Calculated properties

- Ti (space group P63/mmc), Pb on Ti's site at the I2 stacking fault on (0001): PBEsol on r²SCAN geometries (remark: not checked against measurements) segregation energy at the site closest to the fault plane (negative = bound) -0.466 eV
- zinc sulphide (space group F-43m, #216), O_S at the (111) intrinsic stacking fault, q = 0: DFT-r2SCAN (remark: not checked against measurements) segregation energy at the site closest to the fault plane (negative = bound) 0.002 eV, segregation energy at the lowest-energy site near the fault (negative = bound) -0.005 eV, change in fault energy per 1% of sites, estimated for a dilute random solid solution -0.3 mJ/m²
- silicon carbide (space group P6_3mc, #186), substitutional O on the C site at the (4,2) single Shockley stacking fault on the (0001) plane, polytype 6H, Zhdanov numbers along the outward normal of the Si face, net charge 0: PBEsol on r²SCAN geometries (remark: not checked against measurements; a lower structure may be missing) segregation energy to the near-fault site favored by r2SCAN, though not by this method, with negative values indicating binding -0.401 eV